Within r2SCAN, ZrNiSi3 in Cmmm is found to have an elastic modulus c11 of 272 GPa, an elastic modulus c12 of 109 GPa, an elastic modulus c13 of 70.2 GPa, an elastic modulus c22 of 367 GPa, an elastic modulus c23 of 92.5 GPa and an elastic modulus c33 of 256 GPa. TiPtCu2 in P21/m was studied in r2SCAN, where its worst-axis resistivity scaling figure of merit ρ_0 × λ equals 15.8 ×10⁻¹⁶ Ω m². Within r2SCAN, LaIr3Si2 in P6/mmm is found to have a 5d orbital population per La atom (occupied states) of 2.1, a mean energy of the filled lanthanum 5d states measured from the Fermi level of -3.23 eV, a 4f orbital population per La atom (occupied states) of 0.2, a mean energy of the filled lanthanum 4f states measured from the Fermi level of -2.29 eV, a 5d orbital population per Ir atom (occupied states) of 8.1 and a mean energy of the filled iridium 5d states measured from the Fermi level of -3.33 eV. EuGd2BeO5 in P2_1/c was studied in r2SCAN, where its elastic modulus c44 equals 64.0 GPa, its elastic modulus c55 equals 85.8 GPa, its elastic modulus c66 equals 95.1 GPa, its elastic modulus c15 equals 2.7 GPa, its elastic modulus c25 equals 5.4 GPa and its elastic modulus c35 equals 7.7 GPa. Within HSE06, CsUBS4 in P21/m is found to have a calculated bandgap energy of 2.12 eV. Within r2SCAN, Y2PtZn16 in R3m is found to have a free-carrier plasma energy without interband screening of 3.54 eV, a lowest unscreened intraband plasma energy over electric-field directions of 3.36 eV, a ħω of the lowest plasmon of 13.27 eV, a Q_LSP (−ε′/ε″) at 633 nm of 0.23, a solar absorptance α_s (opaque) of 34 % and a luminous transmittance T_lum for a 10 nm thin film of 22 %. Pd4Au3Zn in I4/mmm was studied in r2SCAN, where its total DOS at the Fermi energy calculated with SOC equals 0.51 per eV per atom. Within r2SCAN, Ti2Ni2Zn3 in R-3m is found to have a mean Ti Bader volume of 10.5 Å^3, a mean Ni Bader volume of 15.8 Å^3 and a mean Zn Bader volume of 14.6 Å^3. Within r2SCAN, MnPt9In2 in P4/mmm is found to have a magnitude of the spin contribution to the manganese magnetic moment in the presence of SOC of 4.06 μB and a total spin magnetic moment with spin-orbit coupling of 4.38 μB per formula unit. Within r2SCAN, Ta4AuAlC2 in P-6m2 is found to have an interband part of Im ε(ω) at a photon energy of 0.5 eV of 31, an interband part of Im ε(ω) at a photon energy of 0.75 eV of 39, an interband part of Im ε(ω) at a photon energy of 1 eV of 49, an interband part of Im ε(ω) at a photon energy of 1.25 eV of 34, an interband part of Im ε(ω) at a photon energy of 1.5 eV of 25 and an interband part of Im ε(ω) at a photon energy of 2 eV of 23. Within r2SCAN+U+rVV10, MgV6O5F19 in P1 is found to have a hull distance of 39 meV/atom and a calculated density of 3.45 g cm⁻³. Within r2SCAN, Ni5AuZn4 in P4/mmm is found to have a formation energy from the elements of -0.17 eV atom⁻¹.